formula & space group & case & method & remark & result \\
\hline
Pca21-phase HfO$_2$ with calcium on 3.12% of its cation sites, 1.56% of its O sites vacant to compensate and a further 1.56% vacant without compensation & - & fully relaxed, single Hf$_{31}$CaO$_{62}$ SQS & r²SCAN & not checked against measurements & direction-averaged clamped-strain static permittivity 21.6; mean optical dielectric constant 4.81; static dielectric constant for E ∥ a (long axis), clamped cell 19.1; constant-strain static dielectric constant, b-axis component 23.1; static dielectric constant parallel to the polarization axis c at constant strain 22.6 \\
the reaction Ru(PhEt)(chd)* + O* → Ru(cyclo[CH2CHCHCHCHCH])(PhEt)* + OH* on Ru(10-11) & - & PhEt: ethylbenzene, chd: 1,3-cyclohexadiene & r2SCAN+rVV10//rev-vdW-DF2 & the same calculation in rev-vdW-DF2 missed its lab check; an adsorbed state has a lower form, perhaps behind a barrier; a lower path, on which other bonds change too, may exist & activation barrier with respect to the separately adsorbed reactants 2.17 eV \\
reaction Hf(CH3NCH2)(N(CH3)2)2(Cp)* → Hf(N(CH3)2)2(Cp)* + CH3NCH2* on Hf/N-terminated HfN(100) & - & - & r2SCAN+rVV10//rev-vdW-DF2 & the same calculation in rev-vdW-DF2 missed its lab check; only an estimate, as no saddle converged & forward activation barrier from the adsorbed reactant 0.92 eV \\
alpha-Al$_2$O$_3$ & R-3c & Se at the O position (Se$_{\mathrm{O}}$), charge +1, spin 1/2, about C2 symmetry, nucleus: O with 4 Al at 1.87 to 2.01 Å, 2.68 Å from the atom with the most spin, mean of 2 alike & HSE & this charge is never the stable one & PAW-sphere p spin population of the atom 0.035 electrons \\
monoclinic HfO$_2$(001) sandwiched between Ti$_3$AlC(001) electrodes & - & added Y atom (bonded to 6 O at 2.16 to 2.46 Å and 1 Al at 3.41 Å; 2.9 Å into the monoclinic HfO2(001) from the electrode's outer plane) at Y on Hf's site (2.9 Å into the monoclinic HfO2(001) from the electrode's outer plane) in a stack & LAK ΔSCF on r2SCAN geometries & atoms' shifts narrowly missed their lab check; one small model of the interface; the stack's own moments are left out; a final state screened by an electron from the metal, up to 1 eV under the poorly screened one; the oxide's binding energies are probably too high & Y 3d core-level shift relative to the free YF$_3$ molecule (solid BE from E$_F$, molecular BE from E$_{vac}$) -8.20 eV \\
wurtzite AlN & - & Hf–Li defect pair (Hf$_{\mathrm{Al}}$–Li$_{\mathrm{Al}}$), charge 0, spin 1/2, about C1 symmetry, nucleus: Al with 4 N at 1.87 to 1.89 Å, 1.89 Å from the atom with the most spin, the higher in isotropic coupling's size of 2 such & PBEsol on HSE06 geometries & the isotropic part lacks core polarization & isotropic hyperfine parameter a for ²⁷Al -23.0 MHz; ²⁷Al dipolar hyperfine coupling b (A$_∥$ = a$_{iso}$ + 2b) 0.85 MHz \\
Au & Fm-3m & solute Ca atoms & PBEsol on r2SCAN geometries & the same calculation in r2SCAN missed its lab check on differences between solutes & equilibrium E$_a$ for diffusion via vacancies, from the ground-state site 1.15 eV \\
wurtzite GaN & P63mc & Sc on Ga's site next to a vacancy of N, charge +2, spin 1/2, about Cs symmetry, nucleus: Sc with 3 N at 2.02 to 2.05 Å, part of the defect and with the most spin & DD-PBE0 on HSE06 geometries & not checked against measurements & scandium-45 quadrupole coupling constant (QCC) -33.9 MHz \\
wet-chemical step in which aqueous OH⁻ breaks the Si-Br bond on post-halogen-etch silicon (modeled as the cluster Si(SiH$_3$)$_3$-Br) & - & direct mechanism with no adduct intermediate, 6 additional explicit waters, etchant concentration 1 mol/L & r2SCAN-D4/SMD//B3LYP-D4 & this method missed its lab check; rough, as its top isn't a saddle & ΔG‡ at 25 °C (maximum rise in G from the reactants or any prior minimum) 31.4 kJ/mol; common logarithm of the transition-state theory (TST) rate per bond per second in 1 molar etchant at 25 °C 7.3 \\
amorphous SiO2 with 4.1 OH per nm² & - & V atom (in C3H7O2V; bonded to 2 O, and to 2 O of the surface) of the adsorbed product of the step O-H* + O-VO(OiPr)2* → (O)2VO(OiPr)* + iPrOH (earlier: VO(OiPr)3 binds at O-H and loses OiPr as iPrOH), coverage 0.69 per nm² & r2SCAN on r2SCAN+rVV10 geometries & one small patch, and a learned potential made the glass; the surface is metastable, as it has a lower form; the product may have lower forms & ground-state Bader charge of V 2.20 e \\
(Mg, Ti) co-doped layered hexagonal GaN with 8.33% Mg and 8.33% Ti on the cation sites, layers held flat & - & in-plane lattice fixed to that of wurtzite (0001) at -2% biaxial strain, one Ga$_{40}$Mg$_4$Ti$_4$N$_{48}$ special quasirandom structure & r2SCAN+rVV10 & - & effective coordination number of nitrogen 3.1; average bond length of N 1.834 Å \\
Si & Fd-3m & Ge interstitial at the perfect screw (0°) dislocation, Burgers vector 1/2⟨110⟩, line along ⟨110⟩, core structure: glide set, reconstructed with a double period, one defect per 15.4 Å of line & HSE06 on r2SCAN geometries & the same calculation in r2SCAN missed its lab check & defect–dislocation interaction energy, attraction counted as positive, Fermi energy 0.22 eV above the valence band edge 2.01 eV; defect–dislocation interaction energy, attraction counted as positive, Fermi energy 0.95 eV above the valence band edge 2.96 eV \\